Computed values

| Formula | Space group | Functional | Remark | Formation energy from the elements [eV atom⁻¹] |
|---|---|---|---|---|
| Ga5N3As2 | Cm | RPA@r2SCAN | - | -0.30 |
| Al4V3C6 | R-3m | SevenNet-l3i5 (machine-learned potential) | - | -0.18 |
| AlCuCr | I4mm | RPA@r2SCAN | not the ground state; doubtful | 0.02 |
| ZrRuCoMg | F-43m | DFT (PBEsol) | - | -0.21 |
| Rb2VSeCl5 | I4mm | DFT-LDA | doubtful: it includes the strain energy of another functional's geometry | -1.67 |
| InTi3N | Pm-3m | DFT (PBEsol) | - | -1.00 |
| ZrMoN2 | P-6m2 | DFT (r2SCAN) | - | -1.00 |
| Nb2ZrN | P4/nmm | DFT (r2SCAN) | - | -0.93 |
| GaZn3Ni4Ba2 | P-4m2 | SevenNet-0 (machine-learned potential) | - | -0.19 |
| VBBiO | P4/nmm | DFT (r2SCAN) | - | -0.26 |
| Al6CuNiIr2 | Amm2 | DFT-LDA | doubtful: it includes the strain energy of another functional's geometry | -0.58 |
| V2WCN2 | I4/mmm | PET-OMat-S (machine-learned potential) | - | -0.57 |
| HfZnN2 | P3m1 | r2SCAN+D3(BJ)-ATM | - | -1.21 |
| Cr2Re3 | P4/mmm | PET-OMat-S (machine-learned potential) | - | 0.09 |
| Cd2Os2LaC | P4/mmm | DFT (PBEsol) | - | 0.13 |
| AlCuW | Imma | MACE-MPA-0 (machine-learned potential) | - | -0.06 |